First-principles data

- unmodified tungsten (110), ordered monolayer of the phosphonic acid C12H27O3P (R-PO(OH)2 → RPO3H* + ½ H2, R = dodecyl), surface density 4.04 molecules per nm², 2 in each cell: rev-vdW-DF2 (remark: this kind of calculation missed its lab check; such tilts were far too large) average cant angle of the tails, measured from the surface normal 44 deg